Computed values

[a dielectric-dependent hybrid + SOC] potassium niobate/Ba0.5Pb0.5TiO3 (substrate: K0.5Na0.5TaO3(001)) (remark: this method failed a lab check: barrier for electrons): conduction band step from the first layer to the second layer = 0.419 eV
[r2SCAN+rVV10] cubic indium phosphide (100) with an orthorhombic molybdenum trioxide (100) overlayer: smallest cross-interface atomic separation = 1.63 Å
[r2SCAN+rVV10] cubic potassium bromide (100) with an orthorhombic germanium difluoride (011) overlayer: work of separation = 0.314 J/m2, smallest cross-interface atomic separation = 2.66 Å, interface dipole = 0.574 eV
[r2SCAN+rVV10 with HSE06 band edges] Cmcm Sr2Ta2O7(010) on I-42d CuGaSe2(101), fit 2: valence band step from the substrate to the film = -2.56 eV, conduction band step from the substrate to the film = 0.436 eV
[DFT-r2SCAN] CuIn3P2S2 (space group P-4m2, #115): formation energy per atom = -0.50 eV/atom
[r2SCAN+rVV10] P6/mmm TaB2(10-11) on I-43d Bi4Si3O12(110): smallest cross-interface atomic separation = 1.50 Å, interface dipole = 0.149 eV
[HSE06 with r2SCAN's spin-orbit shift] PtSTe on ZrSSe (remark: unreliable, as it has next to no gap): computed bandgap of the bottom layer = 1.38 eV, computed bandgap of the top layer = 1.23 eV
[r2SCAN+rVV10] orthorhombic copper germanium telluride (010) with a tetragonal diiron boride (101) overlayer: work of separation = 1.74 J/m2, smallest cross-interface atomic separation = 2.04 Å, Φ(film) − Φ(substrate) = -0.448 eV